Computed values

Hf2Ti4NiSb (Pm), -0.8% biaxial strain in the (100) plane | HSE12s | computed energy band gap: 0.00 eV
Pt$_{5}$SSe$_{8}$Te (P3m1, #156), +2.25% (0001) biaxial strain | GFN1-xTB (tight binding) | D(E) averaged from about 0.4 eV below to about 0.4 eV above E$_{F}$: 0.354 states/eV per atom